First-principles data

compound	symmetry	system	theory	remark	result
cubic Sr₂AuSb	No. 225	-	GGA-PBEsol	-	volume 29 Å³/atom
rhombohedral Mg₂Cd₃SeTe₄	No. 160	+0.8% biaxial strain parallel to (101̄0)	HSE	-	computed band gap 1.4 eV
monoclinic Hf₂GeS₄Se₂	No. 8	-0.5% strain applied along the [010] axis	rVV10	without LO-TO splitting	highest-frequency Γ mode without LO–TO splitting 341 cm-1
hexagonal NaSnAs	No. 186	-	PBEsol+D3	-	volume 26 Å³/atom
YTlSTe	R3m	-	LDA	-	volume 28 Å³/atom
YWO4	Cmmm	-3% biaxial strain in the (001) plane, other dimensions held	AM05	-	N(E) within ~0.2 eV of EF 0.388 states/eV per atom
tetragonal Ca₂Na₂SeTeF₂	No. 99	-	r2SCAN+rVV10	-	direction-averaged hole mass mh (harmonic mean) 0.663 m0
cubic IrPS	No. 198	-	HSE	-	ΔEf -1.0 eV atom⁻¹
monoclinic W₂SnS₃Se₃	No. 8	biaxially strained by +1.6% in the (001) plane, cell otherwise fixed	HSE06+D3(BJ)	-	computed band gap 0.8 eV
monoclinic K₃Bi₃TeS₂Se₃	No. 8	-	LMBJ	doubtful	direction-averaged hole mass mh (harmonic mean) 1.391 m0
triclinic Cu₂Hg₂Sc₂TeS₅	No. 1	-	r²SCAN	doubtful	direction-averaged hole mass mh (harmonic mean) 1.084 m0
tetragonal Na₂CdSnTe₄	No. 82	-	GGA-PBEsol	-	frequency of the lowest Γ-point optical mode (negative values denote imaginary frequencies) 21.29 cm-1